WPt5 in P4/mmm, on the lattice of CrPt5 by r²SCAN+SOC => density of states N(E) averaged over approximately EF ± 0.2 eV 1.046 states/eV per atom
CdO in Pm-3m, at 3 GPa by vdW-DF-cx => density of states N(E) averaged over approximately EF ± 0.2 eV 0.273 states/eV per atom, average band velocity magnitude at EF 1.615 10⁵ m/s
Al4NAsSb2 in P3m1, using the Ga4NAsSb2 cell parameters by hybrid DFT (HSE06) => density of states N(E) averaged over approximately EF ± 0.2 eV 0.103 states/eV per atom
TiPtRu2Si4 in Pm by DFT (PBEsol) => density of states N(E) averaged over approximately EF ± 0.2 eV 0.310 states/eV per atom
CaCu4In in F-43m, under biaxial strain of +3% in the (110) plane by DFT (r2SCAN) => density of states N(E) averaged over approximately EF ± 0.2 eV 0.446 states/eV per atom, strain energy 13.08 meV atom⁻¹, average of the two in-plane principal stresses (tension taken as positive) 4.419 GPa
Ti2CuAl in P21/m, uniaxially strained by -1.2% along [100] by DFT (r2SCAN) => density of states N(E) averaged over approximately EF ± 0.2 eV 0.682 states/eV per atom, strain energy 0.915 meV atom⁻¹, σ (uniaxial, tension positive) -1.606 GPa
Hf5Ga2Si3 in R-3m by DFT (PBEsol) => density of states N(E) averaged over approximately EF ± 0.2 eV 0.477 states/eV per atom
Cd3HgSTe3 in R3m by DFT (r2SCAN) => density of states N(E) averaged over approximately EF ± 0.2 eV 0.361 states/eV per atom
MoRh in P4/mmm, -0.8% biaxial strain in the (001) plane by DFT (r2SCAN) => density of states N(E) averaged over approximately EF ± 0.2 eV 0.496 states/eV per atom, average band velocity magnitude at EF 7.633 10⁵ m/s, strain energy 3.100 meV atom⁻¹, average of the two in-plane principal stresses (tension taken as positive) -4.117 GPa
PdAu2In in P3m1, uniaxially strained by -1.5% along [11-20] by DFT (r2SCAN) => density of states N(E) averaged over approximately EF ± 0.2 eV 0.355 states/eV per atom, average band velocity magnitude at EF 7.662 10⁵ m/s, strain energy -0.487 meV atom⁻¹, σ (uniaxial, tension positive) 0.194 GPa
Cu3CS4 in I-42m, uniaxially strained by -0.5% along [001] by r²SCAN+D3(BJ)-ATM (remark: doubtful: the average over energy may be far from the value at the Fermi level itself, and can even change the other way) => density of states N(E) averaged over approximately EF ± 0.2 eV 0.620 states/eV per atom
Co7PtNi2 in P3m1 by MVS => density of states N(E) averaged over approximately EF ± 0.2 eV 0.772 states/eV per atom, spin polarisation near the Fermi level -67.12 %, largest local magnetic moment (spin contribution) 1.971 μ_B
TaNi2Zn3 in P4/mmm by r²SCAN-L => density of states N(E) averaged over approximately EF ± 0.2 eV 0.506 states/eV per atom
In4Cd3 in R-3m by MS1 (remark: doubtful) => density of states N(E) averaged over approximately EF ± 0.2 eV 0.433 states/eV per atom
La3AuN3 in P4/mmm by hybrid DFT (HSE06) => density of states N(E) averaged over approximately EF ± 0.2 eV 0.222 states/eV per atom, Hill shear modulus 70.09 GPa, E_Hill 177.8 GPa, elastic stiffness c11 205.5 GPa, elastic stiffness c12 83.67 GPa, elastic stiffness c13 72.62 GPa
ordered Cu2In0.5Al0.5 in C2/m by PBEsol+D3(BJ) => density of states N(E) averaged over approximately EF ± 0.2 eV 0.220 states/eV per atom
Hf3Ti3Ir2 in R32 by PBEsol+SOC => density of states N(E) averaged over approximately EF ± 0.2 eV 1.201 states/eV per atom
ScIrRh2 in P4/mmm by DFT (r2SCAN) => density of states N(E) averaged over approximately EF ± 0.2 eV 0.880 states/eV per atom, average band velocity magnitude at EF 4.229 10⁵ m/s
Lu2ZnSi2 in Immm by HSE12s+SOC => density of states N(E) averaged over approximately EF ± 0.2 eV 0.482 states/eV per atom
Ti2Au3 in Cmcm by vdW-DF => density of states N(E) averaged over approximately EF ± 0.2 eV 0.657 states/eV per atom, spin polarisation near the Fermi level 27.83 %, largest local magnetic moment (spin contribution) 0.775 μ_B
Fe5Pt4Ni in P4/mmm by hybrid DFT (HSE06) => density of states N(E) averaged over approximately EF ± 0.2 eV 0.358 states/eV per atom, spin polarisation near the Fermi level -43.40 %, largest local magnetic moment (spin contribution) 3.534 μ_B
InBi in P-6m2 by DFT (LDA) (remark: doubtful: the k-mesh, or the interpolation on it, may be too coarse) => density of states N(E) averaged over approximately EF ± 0.2 eV 0.546 states/eV per atom
PuAl2 in Fd-3m by DFT (LDA) (remark: not the ground state; doubtful: the average over energy may be far from the value at the Fermi level itself, and can even change the other way) => density of states N(E) averaged over approximately EF ± 0.2 eV 1.962 states/eV per atom
ScHfN in P-6m2, at 7.5 GPa by OFR2 => density of states N(E) averaged over approximately EF ± 0.2 eV 0.350 states/eV per atom
YLi2Ga2 in I4/mmm by DFT (PBEsol) => density of states N(E) averaged over approximately EF ± 0.2 eV 0.477 states/eV per atom
Pd2CuSn in Pmmn by DFT (PBEsol) => density of states N(E) averaged over approximately EF ± 0.2 eV 0.387 states/eV per atom, structural energy difference relative to the Pmma form -54.79 meV atom⁻¹
Cr4Mg2CAs in P-3m1 by AM05 => density of states N(E) averaged over approximately EF ± 0.2 eV 1.010 states/eV per atom, largest local magnetic moment (spin contribution) 0.000 μ_B
Sc3Au2Zn2In2 in Cm, using the Sc3Au2Al2Zn2 cell parameters by r²SCAN+SOC => density of states N(E) averaged over approximately EF ± 0.2 eV 0.400 states/eV per atom
Ti3Si5Ge in C2, -2.25% uniaxial strain along [100] by DFT (PBEsol) => density of states N(E) averaged over approximately EF ± 0.2 eV 0.417 states/eV per atom, strain energy 7.256 meV atom⁻¹, σ (uniaxial, tension positive) -7.480 GPa
Nb5VCoAu in Pmm2 by DFT (LDA) => density of states N(E) averaged over approximately EF ± 0.2 eV 1.253 states/eV per atom
Hf3CoO in Cmcm by DFT (PBEsol) => density of states N(E) averaged over approximately EF ± 0.2 eV 0.459 states/eV per atom
Sc2Nb2Fe2SiGe3 in Cm, (100) plane strained biaxially by +1.5%, remaining dimensions unchanged by DFT (PBEsol) => density of states N(E) averaged over approximately EF ± 0.2 eV 0.719 states/eV per atom, strain energy 7.374 meV atom⁻¹, average of the two in-plane principal stresses (tension taken as positive) 4.857 GPa